| formula | symmetry | method | remark | result |
|---|---|---|---|---|
| rhombohedral AlInO$_{3}$ | R32 | MACE-MPA-0 (machine-learned potential) | without LO-TO splitting | highest phonon wavenumber at q = 0 (without LO–TO splitting) 654 cm^-1 |
| orthorhombic HgTe$_{2}$I | Pmma | PBEsol | - | density of states N(E) averaged over approximately E$_{F}$ ± 0.2 eV 0.422 states/eV per atom |